Computed values

zincblende boron monophosphide (F4̄3m), interstitial Ni atom (Niᵢ), charge state q = 0 | HSE06 | separation between the nickel atom and each of its 4 nearest boron atoms 2.04 Å | stretching force constant between nickel and each of its 4 nearest boron atoms 6.6 eV/Å² | separation between the nickel atom and each of its 6 nearest phosphorus atoms 2.32 Å | stretching force constant between nickel and each of its 6 nearest phosphorus atoms 2.9 eV/Å²